Simulation summary

Calculations on an ordered Sn0.25Si0.25Ge0.5(010) slab (Fmm2) (slab thickness 4.9 Å, H-passivated) with GGA-PBEsol yield a surface energy relative to the bulk and H2 molecules of 0.455 J/m².
Calculations on SrPbTi2O6 (Fm-3m) with GGA-PBEsol yield a mean electronic relative permittivity of 7.492, a long-wavelength refractive index (mean over directions) of 2.737 and a birefringence (extraordinary less ordinary index) of 0.000. Experiment gives Pb0.5Sr0.5TiO3 (alloy) a refractive index of 2.27 (film, at 532 nm).